First-principles data

non-crystalline HfO2 with 6.7 surface OH groups per square nanometer, reaction O-H* + HfCl4 → O-HfCl3* + HCl at a full inhibitor layer of pyrrole (bound by pyrrole + OH* → C4H4N* + H2O; 3.3 per nm²), less one molecule per cell,, 1.19 nm² of surface per supercell by r²SCAN+rVV10 (remark: one patch of a glass that a learned potential made) → d(H–Cl) of the reacting pair at the TS 1.35 angstrom, d(Hf–O) of the reacting pair at the TS 1.95 angstrom, d(O–H) of the reacting pair at the TS 1.64 angstrom, d(Hf–Cl) of the reacting pair at the TS 2.88 angstrom
non-crystalline SiO2 with 4.1 surface OH groups per square nanometer, reaction O-H* + MoCl5 → O-MoCl4* + HCl at a full inhibitor layer of HCOOH (bound by HCOOH + OH* → CHO2* + H2O; 4.1 per nm²), less one molecule per cell,, 1.45 nm² of surface per supercell by r²SCAN+rVV10 (remark: one patch of a glass that a learned potential made; the slab has a lower form) → d(H–Cl) of the reacting pair at the TS 1.47 angstrom, d(Mo–O) of the reacting pair at the TS 2.05 angstrom, d(O–H) of the reacting pair at the TS 1.34 angstrom, d(Mo–Cl) of the reacting pair at the TS 2.61 angstrom
non-crystalline Al2O3 with 7.2 surface OH groups per square nanometer, reaction O-H* + MoO2Cl2 → O-MoO2Cl* + HCl at a full inhibitor layer of 1,2,4-triazole (bound by triazole + OH* → C2H2N3* + H2O; 2.7 per nm²), less one molecule per cell,, 1.11 nm² of surface per supercell by r²SCAN+rVV10 (remark: one patch of a glass that a learned potential made; the slab has a lower form) → d(H–Cl) of the reacting pair at the TS 1.55 angstrom, d(Mo–O) of the reacting pair at the TS 1.90 angstrom, d(O–H) of the reacting pair at the TS 1.22 angstrom, d(Mo–Cl) of the reacting pair at the TS 3.23 angstrom
β-Si3N4(0001) surface with OH and NH densities of 6.0 and 6.0 nm⁻², respectively, reaction O-H* + MoO2Cl2 → O-MoO2Cl* + HCl at a full inhibitor layer of (dimethylamino)trimethylsilane (bound by SiMe3(NMe2) + H* → SiC3H9* + C2H7N; 2.0 per nm²), less one molecule per cell,, 1.50 nm² of surface per supercell by r²SCAN+rVV10 (remark: the slab has a lower form) → d(H–Cl) of the reacting pair at the TS 1.49 angstrom, d(Mo–O) of the reacting pair at the TS 1.94 angstrom, d(O–H) of the reacting pair at the TS 1.28 angstrom, d(Mo–Cl) of the reacting pair at the TS 2.86 angstrom
amorphous Ta2O5 with 4.7 OH per nm², reaction [C4H9O3P]H* + MoO2Cl2 → [C4H9O3P]MoO2Cl* + HCl at a full inhibitor layer of butylphosphonic acid (bound by BuPO3H2 + OH* → PC4H10O3* + H2O; 4.7 per nm²), 1.27 nm² cell by r²SCAN+rVV10 (remark: one patch of a glass that a learned potential made; the slab has a lower form) → d(H–Cl) of the reacting pair at the TS 1.29 angstrom, d(Mo–O) of the reacting pair at the TS 2.12 angstrom, d(O–H) of the reacting pair at the TS 2.15 angstrom, d(Mo–Cl) of the reacting pair at the TS 2.84 angstrom